Carbon incorporated on the oxygen sublattice in rutile GeO2 (net charge: -1, unpaired electrons: 1) was studied in HSE06, where its smallest eigenvalue of the on-site force-constant matrix of C equals 8.0 eV/Å², its on-site force constant of C along the intermediate principal axis equals 29.7 eV/Å² and its on-site spring constant k_max of carbon in the direction of greatest stiffness equals 44.7 eV/Å².